Simulation summary

Compound	Space group	Functional	Result	expt.
Hg2AsCl	Pmma	r²SCAN+rVV10	ρ 7.66 g/cm3; energy relative to the most stable decomposition products 30 meV atom⁻¹; atomization energy per atom 1.82 eV atom⁻¹	-
triclinic Cu2Ti5O12	P-1, triclinic	r²SCAN+U+rVV10	ρ 4.39 g/cm3; energy relative to the most stable decomposition products 58 meV atom⁻¹	-
monoclinic Sr3LaAlNb4SiO14	P21, monoclinic	SCAN	ρ 5.46 g/cm3	-
rhombohedral Mg6B14O26(SO4)	R3, rhombohedral	r²SCAN	ρ 2.94 g/cm3; energy relative to the most stable decomposition products 66 meV atom⁻¹; atomization energy per atom 6.22 eV atom⁻¹	-
MnP-type PdGe	Pnma	r²SCAN	ρ 9.21 g/cm3; energy relative to the most stable decomposition products -27 meV atom⁻¹; atomization energy per atom 4.41 eV atom⁻¹; total density of states (TDOS) at E_F 0.25 per eV per atom	-
tetragonal La5AuTe4	I4/m, tetragonal	r²SCAN+rVV10	ρ 7.05 g/cm3; atomization energy per atom 5.14 eV atom⁻¹; total density of states (TDOS) at E_F 0.413 per eV per atom	-
tetragonal ErScAl	I4/mmm, tetragonal	r²SCAN	ρ 5.33 g/cm3; energy relative to the most stable decomposition products 65 meV atom⁻¹; total density of states (TDOS) at E_F 0.57 per eV per atom	-
trigonal PbTiI6	P-3m1, trigonal	r²SCAN	ρ 4.27 g/cm3; energy relative to the most stable decomposition products 8 meV atom⁻¹; atomization energy per atom 2.71 eV atom⁻¹	-
hexagonal La2O3	P63mc, hexagonal	r²SCAN	ρ 6.57 g/cm3; energy relative to the most stable decomposition products 68 meV atom⁻¹; atomization energy per atom 6.89 eV atom⁻¹	La2O3 (P-3m1): density = 6500 kg/m³, cohesive energy = 7.052 eV per atom (heats of formation)
tetragonal ordered Mg0.25Cd0.25Zn0.5Te	I-42m, tetragonal	r²SCAN+rVV10	ρ 5.22 g/cm3; energy relative to the most stable decomposition products 17 meV atom⁻¹; atomization energy per atom 2.70 eV atom⁻¹	-
rhombohedral Li3Ga4AsTe6	R3, rhombohedral	r²SCAN	ρ 4.76 g/cm3; energy relative to the most stable decomposition products 26 meV atom⁻¹; atomization energy per atom 3.00 eV atom⁻¹	-
perovskite SrHfS3	-	r²SCAN	ρ 5.17 g/cm3; energy relative to the most stable decomposition products 7 meV atom⁻¹; atomization energy per atom 5.49 eV atom⁻¹	-
hexagonal CuHg3	P63/mcm, hexagonal	r²SCAN+D3	ρ 12.86 g/cm3; total density of states (TDOS) at E_F 0.286 per eV per atom	-
orthorhombic CdBe3Se4	Pna21, orthorhombic	r²SCAN+rVV10	ρ 4.89 g/cm3; atomization energy per atom 3.83 eV atom⁻¹	-
monoclinic SbAsOSeS	P21/c, monoclinic	r²SCAN+D4	ρ 4.82 g/cm3; energy relative to the most stable decomposition products 35 meV atom⁻¹	-
NaMn5Ir4As	P4/nmm	r²SCAN	ρ 11.42 g/cm3; energy relative to the most stable decomposition products 26 meV atom⁻¹; atomization energy per atom 4.92 eV atom⁻¹; total density of states (TDOS) at E_F 0.40 per eV per atom	-
Co5(TeO6)(TeO3)2	P3	r²SCAN+U+rVV10	ρ 5.68 g/cm3; energy relative to the most stable decomposition products 35 meV atom⁻¹	-
orthorhombic ScRhMo2O8	Immm, orthorhombic	r²SCAN+U	ρ 5.76 g/cm3; energy relative to the most stable decomposition products 27 meV atom⁻¹	-
orthorhombic Al2TiO5	Pnma, orthorhombic	r²SCAN	ρ 3.70 g/cm3; energy relative to the most stable decomposition products 41 meV atom⁻¹; atomization energy per atom 6.53 eV atom⁻¹	Al2TiO5 (phase not stated): density = 3.67 g/cm³ (298 K, orthorhombic)
Y3NiSb3	P-3m1	r²SCAN	ρ 6.27 g/cm3; energy relative to the most stable decomposition products 60 meV atom⁻¹; atomization energy per atom 4.69 eV atom⁻¹; total density of states (TDOS) at E_F 0.18 per eV per atom	-
CaPb3W4O16	P-4	r²SCAN	ρ 7.86 g/cm3; energy relative to the most stable decomposition products 5 meV atom⁻¹; atomization energy per atom 5.94 eV atom⁻¹	-
Mg15BeO16	F-43m	r²SCAN0	ρ 3.59 g/cm3; energy relative to the most stable decomposition products 718 meV atom⁻¹	-
trigonal InSi24Sb8	P-3m1, trigonal	r²SCAN	ρ 3.47 g/cm3; energy relative to the most stable decomposition products 109 meV atom⁻¹; atomization energy per atom 3.99 eV atom⁻¹; total density of states (TDOS) at E_F 0.18 per eV per atom	-
rhombohedral AgCuAl2O4	R-3m, rhombohedral	r²SCAN+rVV10	ρ 5.79 g/cm3; energy relative to the most stable decomposition products 32 meV atom⁻¹; atomization energy per atom 5.55 eV atom⁻¹	-